DFT results

r2SCAN predicts that Pd on Si's site next to interstitial H in diamond cubic Si in Fd-3m (charge +1, Cs symmetry, atom: the defect's H, with 1 Si and 1 Pd as neighbours) has an angle at the hydrogen atom between its bonds to Si and Pd of 96 °.